Calculated properties

[hybrid DFT (HSE06)] Li6Sn2SiF18 (P3, No. 143): formation energy referenced to the P321 phases of Li2SnF6 and Li2SiF6 = 5.612 meV per atom
[r²SCAN0] Li6SnSi2F18 (P3, No. 143) (remark: doubtful: it includes the strain energy of another functional's geometry): formation energy referenced to the P321 phases of Li2SnF6 and Li2SiF6 = 3.805 meV per atom